Calculated properties

1. reaction Ru(Me-amd)2(CO)2* + O* → Ru(Me-amd)2(CO)* + CO2* on Ru(10-15) precovered with 5.9 O per nm², 1.69 nm² cell, Me-amd: N,N'-dimethylacetamidinate: harmonic transition-state theory on optB88-vdW//rev-vdW-DF2 (remark: the same calculation in rev-vdW-DF2 missed its lab check on clean surfaces' barriers; the layer rearranges into a higher form than its reference, and a lower one may exist; the search may have missed a lower arrangement of the layer; the barrier may be too low, as DFT didn't follow the whole path; DFT didn't follow the whole path; may be too fast, as any rise to the separated fragments isn't counted) log10 k_fwd (s⁻¹ per site, unit coverages) at 200 °C -5.0, log10 k_fwd (s⁻¹ per site, unit coverages) at 300 °C -1.9, log10 k_fwd (s⁻¹ per site, unit coverages) at 400 °C 0.2